Simulation summary

Crystal	System	Functional	²⁷Al CQ [MHz]	Quadrupolar asymmetry parameter ηQ	net unpaired spin inside the atomic Voronoi polyhedron [electrons]	PAW-sphere s spin population of the atom [electrons]	p contribution to the site's PAW-sphere spin magnetisation [electrons]	d-projected spin magnetization within the atom's PAW sphere [electrons]
wurtzite aluminum nitride	Ga–Y defect pair (GaAl–YAl), charge +1, spin 1/2, about C1 symmetry, nucleus: Al with 4 N at 1.85 to 1.91 Å, 1.91 Å from the atom with the most spin	HSE06	7.78	0.65	-0.006	-0.003	-0.005	0.003